Compound; System; Functional; Remark; Result
bare Ru(0001) slab; "reaction Ru(EtCp)(dmpd) → C14H19Ru* + H* (by C-H scission; Ru(EtCp)(dmpd) = (2,4-dimethylpentadienyl)(ethylcyclopentadienyl)ruthenium) at a full inhibitor layer of aniline (bound by aniline → C6H6N* + ½ H2; 1.9 per nm²), 1.57 nm² slab cell, gas phase at 10 Pa"; transition-state theory on r2SCAN+rVV10; "not checked against measurements; assumes that the H is carried off; with estimated vibrations"; "log10 of the net rate per site in s⁻¹, ignoring competing reactions (150 °C) 4.2; log10 of the net rate per site in s⁻¹, ignoring competing reactions (250 °C) 4.1; log10 of the net rate per site in s⁻¹, ignoring competing reactions (350 °C) 4.1"
gas-phase electron-impact dissociative ionization Nb(NH2)3 + e⁻ → NH2⁺ + Nb(NH2)2 + 2e⁻; -; ωB97M-V//ωB97X-D3(BJ); not checked against measurements; thermochemical threshold energy at 0 K 15.02 eV
bare Cu(100) slab; "HfCl4 adsorbed on a full inhibitor layer of aniline (bound by aniline → C6H6N* + ½ H2; 3.9 per nm²), less one molecule per cell,, cell footprint 1.01 nm²"; optB88-vdW//r2SCAN+rVV10; "not checked against measurements; the inhibitors move aside, over an unknown barrier"; molecular adsorption energy (negative if bound) -1.83 eV
gaseous SbO2F; name: fluorodioxoantimony; ωB97X-D3(BJ); -; "Hirshfeld charge on the Sb atom 0.95 e; Hirshfeld charge on each O atom -0.37 e; Hirshfeld charge on the F atom -0.21 e"
gas-phase dissociative ionization e⁻ + AlMe(NHMe) → Al(NHMe) + CH3⁺ + 2 e⁻; -; PBE0-D3(BJ)//ωB97X-D3(BJ); not checked against measurements; thermochemical threshold energy at 0 K 11.77 eV
pristine NiAl(110); "O atom (in Cl3MoO; bonded to Mo, and to Al of the surface) of reacted MoOCl4 (split into Cl3MoO (on Al and Ni) and Cl (on Al and Ni)), at a coverage of 1.08/nm²"; r2SCAN on r2SCAN+rVV10 geometries; other products may be lower; "Bader charge of O (ground state) -1.12 e; Bader charge of O (with the core hole, counting its charge) -0.79 e; adsorbate's gain of Bader electrons with the core hole (which overstates the charge transfer) 0.86"
oxygen vacancy close to the interface between amorphous Al2O3 and (-201) β-Ga2O3; 3.1 Å into the amorphous Al2O3 from interface 1, total charge 0, reaction: the O vacancy + H2 → 2 H on its cations; RPBE; "one path at one site in one model; not checked against measurements"; energy of the final state relative to the neutral site alone and H2 in the gas -0.09 eV
aqueous Si(OSiH3)2(OH)-OSiH3 + HF2⁻ reaction (Si–O cleavage, SiO2 cluster model); with 3 extra explicit water molecules and 1 M etchant, via an associative route; B3LYP-D4/C-PCM; this method missed its lab check; Gibbs energy rise at 25 °C (between the two points that set ωB97M-V's barrier) 61.1 kJ/mol